monoclinic IGZO (InGaZnO4) [P2/m], Re_Ga, Ga/Zn order: rows, defect charge: +3, electron spin S: 1/2, approx. point group: Cs by HSE06 hybrid DFT → total spin population on the Ga atoms 0.01 electrons, total spin population on the In atoms 0.01 electrons, total spin population on the O atoms 0.30 electrons, total spin population on the Re atoms 0.68 electrons, total spin population on the Zn atoms 0.00 electrons